Computed values

We ran LC-ωPBE-D3(BJ)/SMD//B3LYP-D4 on the Ge–H bond-breaking reaction of Ge(SiH₃)F₂–H, a cluster model for SiGe, with OH⁻(aq) (associative pathway, 3 additional explicit waters, etchant concentration 1 mol/L) (remark: this method missed its lab check; the change with temperature is unreliable; rough, as its top isn't a saddle; ωB97M-V's barriers for Ge and SiGe are far above those from measured etch rates) and found that its log10 of the Eyring rate constant per bond (s⁻¹) at 80 °C and 1 M etchant is -7.2.